First-principles data

| Compound | Case | Method | Remark | Apparent activation energy relative to the gas-phase reactant [eV] |
|---|---|---|---|---|
| NH<sub>3</sub>(a) → NH<sub>2</sub>(a) + H(a) on the Mo(110) surface with a preadsorbed bromine density of 6.2 atoms/nm² | cell cross-section 1.12 nm^2 | optB88-vdW//rev-vdW-DF2 | the same calculation in rev-vdW-DF2 missed its lab check on clean surfaces' barriers; any barrier to entering the layer is left out | -0.08 |